Simulation summary

NiSr2Ge2 (C2/m), neutral Ni vacancy, 30-atom cell, chemical potentials of the pure elements / DFT-PBEsol / energy of formation 1.2 eV
PtPdRb2O4 (Pm), neutral Rb vacancy (next to 6 O and 3 Pt), 32-atom cell, chemical potentials of the pure elements / DFT (r2SCAN) / energy of formation 3.5 eV
SnCu2Au2Sb (I4mm), neutral Sn-on-Sb antisite defect, 30-atom cell, chemical potentials of the pure elements / DFT-PBEsol / energy of formation -0.2 eV
Ni4PtFe3 (R-3m), neutral Pt vacancy, 32-atom cell, chemical potentials of the pure elements / MACE-MPA-0 (machine-learned potential) / energy of formation 2.4 eV
Cu7Ni5 (Pmm2), neutral Ni vacancy (site 2 of 5), supercell size: 48 atoms, chemical potential limit: Ni-rich / DFT-PBEsol / energy of formation 1.3 eV
AgNi4La2P3 (P-4m2), neutral Ag-on-Ni antisite defect (site 1 of 3), 30-atom cell, chemical potentials of the pure elements / PET-OMat-S (machine-learned potential) / energy of formation 1.2 eV
Ge7Si2C3 (Cm), neutral Si-on-Ge antisite defect (site 4 of 7), 36-atom cell, chemical potentials of the pure elements / DFT-PBEsol / energy of formation -0.6 eV
Al2Ga3B3P8 (P222), neutral P vacancy (next to 1 B), 32-atom cell, chemical potentials of the pure elements / r2SCAN+D3(BJ) / energy of formation 3.1 eV
ordered In0.25Al0.75P (R3m), neutral Al vacancy (site 1 of 3), 32-atom cell, chemical potentials of the pure elements / DFT (r2SCAN) / energy of formation 5.1 eV
Pd2Y7Se2 (Imm2), neutral Pd vacancy, 33-atom cell, chemical potentials of the pure elements / DFT (r2SCAN) / energy of formation 2.7 eV
GaMnCuS3 (P1), neutral Cu-on-S antisite defect (next to 2 Cu, 1 Ga and 1 Mn), 36-atom cell, chemical potentials of the pure elements / DFT (r2SCAN) / energy of formation 4.0 eV
AlSr (Cmcm), neutral O at an interstitial site, supercell size: 32 atoms, chemical potential limit: Al-rich / DFT (r2SCAN) / energy of formation -5.3 eV
RhTiP (P31m), neutral Ti-on-Rh antisite defect, 27-atom cell, chemical potentials of the pure elements / PET-MAD-S 1.6 (machine-learned potential) / energy of formation 0.3 eV
TlDy (Pm-3m), neutral Tl vacancy, supercell size: 32 atoms, chemical potential limit: Tl-rich / SevenNet-0 (machine-learned potential) / energy of formation 0.7 eV
SnSrNa2Cl6 (R3), neutral Sr-on-Na antisite defect (site 1 of 2), 30-atom cell, chemical potentials of the pure elements / DFT (r2SCAN) / energy of formation -0.9 eV
Al2Ga5N5P2 (P1), neutral Al vacancy (4-fold site), 28-atom cell, chemical potentials of the pure elements / hybrid DFT (HSE06) (remark: doubtful: it includes the strain energy of another functional's geometry) / energy of formation 5.0 eV
Cu2LaMgSi2 (C2/m), neutral Mg vacancy, 24-atom cell, chemical potentials of the pure elements / DFT (LDA) (remark: doubtful: it includes the strain energy of another functional's geometry) / energy of formation 2.0 eV
ZrHfGe2O8 (Pm), neutral O vacancy (site 1 of 8), 24-atom cell, chemical potentials of the pure elements / hybrid DFT (HSE06) (remark: doubtful: it includes the strain energy of another functional's geometry) / energy of formation 4.8 eV
Al3PdLa3Si2 (P31m), neutral N at an interstitial site, 27-atom cell, chemical potentials of the pure elements / optB86b-vdW (remark: doubtful: it includes the strain energy of another functional's geometry) / energy of formation -1.8 eV
CaLa2RuO6 (P21/c), neutral Ca-on-Ru antisite, 40-atom cell, from the pure elements / DFT-PBEsol / energy of formation -3.4 eV
LaIrIn4 (Pmma), neutral Ir vacancy, 24-atom cell, from the pure elements / optB88-vdW (remark: doubtful: it includes the strain energy of another functional's geometry) / energy of formation 0.8 eV
ordered In0.75Ga0.25As (Pm), neutral As interstitial, 32-atom cell, chemical potentials of the pure elements / DFT (r2SCAN) / energy of formation 2.2 eV
AlAu3Ba4 (Pmm2), neutral Ba vacancy (site 3 of 4), 32-atom cell, chemical potentials of the pure elements / DFT-PBEsol / energy of formation 1.8 eV
PtCo3La2As4 (P-4m2), neutral Co-on-La antisite defect, 30-atom cell, chemical potentials of the pure elements / MACE-MPA-0 (machine-learned potential) / energy of formation 5.0 eV
CsRbAg2HfSe4 (P2), neutral Cs vacancy, 36-atom cell, from the pure elements / DFT (r2SCAN) / energy of formation 3.4 eV
In2CuAu8 (Immm), neutral Au-on-In antisite defect, 33-atom cell, chemical potentials of the pure elements / DFT (r2SCAN) / energy of formation 0.6 eV
AlIn2PSb2 (P3m1), neutral Sb vacancy (site 2 of 4), 48-atom cell, chemical potentials of the pure elements / r2SCAN-L (remark: doubtful: it includes the strain energy of another functional's geometry) / energy of formation 1.9 eV
FeZr2Si2 (C2/m), neutral Fe-on-Si antisite defect (9-fold site), 30-atom cell, chemical potentials of the pure elements / DFT (r2SCAN) / energy of formation 2.3 eV
Sn3Zr2S10 (P-3m1), neutral S-on-Sn antisite defect (site 2 of 2), 45-atom cell, chemical potentials of the pure elements / PET-MAD-S 1.6+D3(BJ) (machine-learned potential) / energy of formation 3.4 eV
IrTi2WO8 (Cmm2), neutral Ti vacancy (site 2 of 2), 24-atom cell, chemical potentials of the pure elements / TPSS (remark: doubtful: it includes the strain energy of another functional's geometry) / energy of formation 8.1 eV
Al2In6P5As3 (P1), neutral In vacancy (site 2 of 6), 32-atom cell, chemical potentials of the pure elements / PET-OMat-S (machine-learned potential) / energy of formation 3.5 eV
Mg3Zn8Al (Cm), neutral Al-on-Mg antisite (next to 1 Al, 3 Mg and 12 Zn), 36-atom cell, from the pure elements / DFT-PBEsol / energy of formation 0.7 eV